[HSE06+rVV10 on r2SCAN+rVV10 geometries] one Ga atom on suspended single-layer 1H-MoSe2 containing one Mo vacancy, adatom at its adsorption site, supercell with 80 sheet atoms: highest occupied level relative to vacuum on the atom side = -5.71 eV, lowest unoccupied eigenvalue aligned to the electrostatic vacuum potential on the atom's side = -4.65 eV
[G0W0@ωB97X-D3(BJ)//ωB97X-D3(BJ)] gaseous AlMePh, name: methyl(phenyl)aluminium (remark: not checked against measurements): electron binding energy of occupied level 1, numbered downward from the highest with degenerate levels taken together = 7.4 eV, electron binding energy of occupied level 2, numbered downward from the highest with degenerate levels taken together = 9.2 eV, electron binding energy of occupied level 3, numbered downward from the highest with degenerate levels taken together = 9.8 eV, electron binding energy of occupied level 4, numbered downward from the highest with degenerate levels taken together = 10.2 eV, electron binding energy of occupied level 5, numbered downward from the highest with degenerate levels taken together = 12.0 eV, electron binding energy of occupied level 6, numbered downward from the highest with degenerate levels taken together = 12.1 eV
[ωB97M-V/SMD//B3LYP-D4] the aqueous cleavage of the Ge-Ge bond of Ge(OH)2-Ge on an edge of a ten-atom cage cut from germanium and capped with H, as on a (100) face (a cluster model of germanium) by OH⁻, 3 further explicit waters, etchant at 1 mol/L, associative path (remark: this method missed its lab check; ωB97M-V's barriers for Ge and SiGe are far above those from measured etch rates): Δ‡G at 25 °C (greatest increase from the reactants or any preceding local minimum) = 76.0 kJ mol⁻¹, common logarithm of the transition-state theory (TST) rate per bond per second in 1 molar etchant at 25 °C = -0.5, dilute-limit log k at 25 °C (k = second-order Eyring rate constant per bond in M⁻¹ s⁻¹) = -0.5
[HSE06 on r2SCAN+rVV10 geometries] P42/nmc-phase HfO2 whose cation sites are 6.25% Y and whose O sites are 1.56% vacant, the vacancies compensating the dopant, Hf30Y2O63 SQS supercell, one configuration, matched to the polar phase's (111) plane at +1% biaxial strain, own lowest-energy orientation (remark: the same calculation in r2SCAN+rVV10 missed its lab check; the tetragonal cell is distorted, and is tetragonal only on average): energy relative to the polar orthorhombic Pca2_1 film = 34.2 meV per formula unit
[PBEsol on rescaled r2SCAN geometries] OsAl (space group Pm-3m), interstitial Ar, most stable site, Ar next to 4 Al and 2 Os, host Os displaced off the lattice sites, Ar taken from Ar gas (remark: not checked against measurements; the small cell strains the interstitial, raising its energy): dissolution energy neglecting zero-point vibrations = 12.01 eV, ΔE_sol (with r2SCAN ZPE correction) = 12.06 eV
[r2SCAN with a full core hole] amorphous ternary oxide containing indium and zinc in a mole ratio of 1 to 5, O atom (neighbours Zn at 1.95 Å (which has 4 O), Zn at 2.04 Å (5 O), Zn at 2.05 Å (4 O), Zn at 2.11 Å (4 O); 1.92 Å from the defect) at an O vacancy (charge +2; the missing O was bonded to 4 Zn; nearest metals Zn at 1.9 Å, Zn at 2.0 Å, Zn at 2.1 Å, Zn at 2.5 Å and Zn at 2.9 Å), 1 eV smearing, energy calibration from the experimental ZnO peak position (remark: such values missed their lab check; a learned potential made the glass): O K-edge XANES onset energy at σ = 0.25 Mb = 532.08 eV, O K-edge XAS centroid (528–548 eV) = 538.23 eV, energy position of peak 1 of 2 in the O K-edge X-ray absorption near-edge structure = 534.6 eV, position of the 2nd of 2 oxygen K-edge absorption peaks = 543.1 eV
[r2SCAN with HSE06 band edges] Aurivillius-phase SBT (space group Cmc21, #36), Ca_Bi (remark: the host's gap is unsure; the carriers probably lie mostly on the host's atoms; this method missed its lab check): transition level ε(+1/-1) measured from the VBM = 0.87 eV, transition level ε(+1/-1) measured down from the CBM = 2.90 eV
[r2SCAN ΔSCF on r2SCAN+rVV10 geometries] hydroxylated monoclinic ZrO2(001), with 7.5 bridging OH per nm², N atom (in C8H24N4Ta; bonded to 2 C and Ta, and to Zr of the surface; one of 2 alike) of the adsorbed product of the step O-H* + Ta(NMe2)5 → O-Ta(NMe2)4* + HNMe2, coverage 0.93 per nm² (remark: its lab check passed, but had no case like this; the product may have lower forms): EB(N 1s) (adsorbate-free surface E_vac = 0, calibrated to one experimental line) = 402.63 eV
[r2SCAN+rVV10//rev-vdW-DF2] reaction Pt(CH3)2(CO)2* → Pt(CH3)(CO)2* + CH3* on Si-terminated PtSi(011) (axes b < a < c) precovered with 2.5 H per nm², A = 1.58 nm² (remark: the same calculation in rev-vdW-DF2 missed its lab check on clean surfaces' barriers): ETS − E(gas-phase reactant) = -1.49 eV, ΔETS relative to the clean surface (gas-phase reference for both) = -0.11 eV
[HSE06 on r2SCAN geometries] amorphous mixed oxide of indium, gallium and zinc in the atomic proportions 1:3:6, O atom (bonded to 4 Zn; 3.26 Å from the defect) at an O vacancy holding one H (charge +1; as H on metal; the missing O was bonded to 1 Ga and 3 Zn; nearest metals Zn at 1.8 Å, Zn at 1.8 Å, Zn at 2.7 Å, Zn at 2.9 Å and Ga at 2.9 Å) (remark: such values missed their lab check; a learned potential made the glass; includes a lasting rearrangement of the glass): electric quadrupole coupling constant C_Q of the O-17 nucleus = -1.52 MHz
[DLPNO-CCSD(T)/CBS//B3LYP-D4 plus ωB97M-V/SMD solvation] aqueous cleavage of the Si-C bond of Si(OH)2-CH2 in the ring Si(OH)2CH2(SiH2CH2) (a cluster model of SiC or SiCO) by OH⁻, 3 additional explicit H₂O, etchant at 1 mol L⁻¹, associative reaction path (remark: this method missed its lab check): Δ‡G at 25 °C (greatest increase from the reactants or any preceding local minimum) = 50.6 kJ mol⁻¹, common logarithm of the transition-state theory (TST) rate per bond per second in 1 molar etchant at 25 °C = 3.9
[rev-vdW-DF2] substitutional Fe on the Mo site next to Se vacancy in freestanding 2H-MoSe2 monolayer (remark: its spin or shape changed in this method; such values missed their lab check): transition level ε(+1/0) measured from the VBM = 0.27 eV, donor ionization energy (+1/0) = 1.23 eV, vacuum-referenced (+1/0) charge transition level = -5.27 eV, acceptor ionization energy (0/-1) = 1.03 eV, transition level ε(0/-1) measured down from the CBM = 0.46 eV, vacuum-referenced (0/-1) charge transition level = -4.50 eV
[DD-PBE0 on HSE06 geometries] ordered Hf0.5Zr0.5O2 (space group Pc, #7), Ti_Hf-N_O, polar orthorhombic phase, Hf and Zr in alternate (001) planes, charge 0, spin 1/2, on the O site with 2 Hf and 1 Zr at a mean 2.11 Å, about C1 symmetry, nucleus: N with 1 Ti at 1.94 Å, 1 Hf at 2.26 Å and 1 Zr at 2.29 Å, part of the defect and with the most spin (remark: this charge is never the stable one): ¹⁴N isotropic hyperfine coupling constant = 19.5 MHz, ¹⁴N anisotropic hyperfine constant b (A∥ = a + 2b) = 36.4 MHz, quadrupolar coupling constant CQ for nitrogen-14 = 5.48 MHz, site spin magnetisation (Voronoi-cell integration) = 0.834 electrons
[RPBE//r2SCAN+rVV10] α-cristobalite SiO2(101) with 4.9 single silanols per nm², reaction O-Ge(OMe)3* + H2O → O-Ge(OH)(OMe)2* + MeOH (co-reactant's ligand exchange; following O-H* + Ge(OMe)4 → O-Ge(OMe)3* + MeOH; the grafted Ge is bonded to one O of the surface), 1.63 nm² cell (remark: not checked against measurements): binding energy of the reactant to the surface (negative if bound) = -0.39 eV, E(separated products) − E(separated reactants) = -0.02 eV, reaction energy ΔE at the best site sampled, with reactants and products at infinite separation = -0.08 eV, relative energy of the adsorbed product state before desorption (separated reactants = 0) = -0.31 eV, energy cost of releasing the product molecule from the surface into the gas phase = 0.29 eV
[r2SCAN+rVV10//rev-vdW-DF2] the reaction Cu(hfac)(vtms)* → Cu(hfac)* + vtms* on Al/Cu-terminated η2-CuAl(001) (axes b < c < a), hfac: hexafluoroacetylacetonate, vtms: vinyltrimethylsilane, SiC5H12 (remark: the same calculation in rev-vdW-DF2 missed its lab check; it probably has a faster way to split; only an estimate, as no saddle converged): ETS − EIS, with the adsorbed reactant as initial state = 0.68 eV, ETS − E(gas-phase reactant) = -3.31 eV
[ωB97M-V//ωB97X-D3(BJ)] gas-phase dissociation NbF4(OtBu)⁻ → NbF3(OtBu)⁻ + F (remark: not checked against measurements): dissociation energy D_0 = 5.63 eV